DFT results

In-Ga-Zn oxide (amorphous, 1:4:1 metal atomic ratio), O atom (bonded to 1 In and 2 Ga; 3.98 Å from the defect) at interstitial H (charge -1; as H on metal; nearest metals Zn at 1.7 Å, In at 1.8 Å, Ga at 2.8 Å, Ga at 2.9 Å and Ga at 3.4 Å) / LAK on r2SCAN geometries (remark: such values missed their lab check; a learned potential made the glass; usually not the lowest form at this charge) / quadrupole coupling C_Q of ¹⁷O: 5.45 MHz
otherwise Cl-covered Ge(001)-2×1, reaction Br* + H* → HBr(g) (recombinative desorption) at the two atoms of one dimer (Ge-Br and Sn-H), 2.56 nm² cell / transition-state theory on HSE06-D3(BJ)//r2SCAN+rVV10 (remark: r2SCAN+rVV10 missed its lab check on barriers; the products lie above the transition state) / log10 of the rate constant of crossing the barrier in s⁻¹ (300 °C): 1.4 / log10 of the rate constant of crossing the barrier in s⁻¹ (400 °C): 3.1 / log10 of the rate constant of crossing the barrier in s⁻¹ (500 °C): 4.4
(101) face of alpha-cristobalite SiO$_2$ carrying 4.9 hydroxyls per square nanometre as single silanols, C atom (in C6H19N3Sb; bonded to 3 H and N; C-N 1.45 Å; one of 4 alike) of reacted Sb(NMe2)3 (turned into C6H19N3Sb (with H from the slab, on O)), coverage 0.61 per nm² / HSE06 ΔSCF on r2SCAN+rVV10 geometries (remark: not checked against measurements; other products may be lower; less sure, as electrons probably drifted into a level that the hole pulls down) / core-level C 1s binding-energy shift (relative to C bonded to 3 H and N in gaseous Sb(NMe2)3): 0.37 eV
CHOH* on Ir(211) at an EtCp precoverage of 1.6 nm⁻², 1.82 nm² cell / rev-vdW-DF2 (remark: this method missed its lab check on clean surfaces) / formation energy (against CH4(g), H2O(g) and H2(g)): 0.42 eV
Al$_3$Hf [No. 139], suspended (112)-oriented film, 0.94 nm in thickness,, D022 structure, 4 atomic layers / RPBE on rescaled r2SCAN geometries (remark: this method missed its lab check on elements' work functions) / work function: 3.99 eV
hydroxylated m-HfO$_2$(-111) slab with 2.3 singly coordinated and 2.3 bridge-bonded OH groups per nm² of surface, surface Hf atom (bonded to 6 O, and to N of the adsorbate; 1.5 Å below the adsorbate-free surface's top heavy atom) beside the adsorbed product of the step O-H* + SiH2(NEt2)2 → O-SiH2(NEt2)* + HNEt2, coverage 0.76 per nm² / HSE06 ΔSCF on r2SCAN+rVV10 geometries (remark: its lab check passed, but had no case like this; its calibration, in a metal, may not carry over; the product may have lower forms; less sure for a transition metal in a compound) / core-level Hf 4f7/2 binding energy (from the vacuum level of the adsorbate-free surface, calibrated to one measured line): 21.54 eV
the reaction Ni(iPr-amd)2* → Ni(iPr-amd)* + iPr-amd* on Al/Ni-terminated NiAl(110) precovered with 12.2 Al per nm², 1.64 nm² cell, iPr-amd: N,N'-diisopropylacetamidinate / harmonic transition-state theory on rev-vdW-DF2 (remark: this method missed its lab check on clean surfaces' barriers; the surface itself rearranges; the saddle has no imaginary mode on a rigid slab; may be too fast, as any rise to the separated fragments isn't counted) / log10 of the forward rate constant in s⁻¹ (200 °C): 10.1 / log10 of the forward rate constant in s⁻¹ (300 °C): 10.5 / log10 of the forward rate constant in s⁻¹ (400 °C): 10.8
Si2N2O [Cmc21], Al on Si's site next to P on Si's site, charge -1, spin 1/2, about C1 symmetry, nucleus: O with 2 Si at 1.61 to 1.62 Å, 3.88 Å from the atom with the most spin / hybrid DFT (HSE06) (remark: this charge is never the stable one) / isotropic ¹⁷O hyperfine coupling a: -8.07 MHz / axial ¹⁷O hyperfine coupling b (A∥ = a + 2b): -0.72 MHz / quadrupole coupling eQVzz/h of ¹⁷O: -5.24 MHz / field-gradient asymmetry η: 0.14 / net spin on the atom (in its Voronoi cell): 0.007 electrons / net s spin on the atom (in its PAW sphere): 0.001 electrons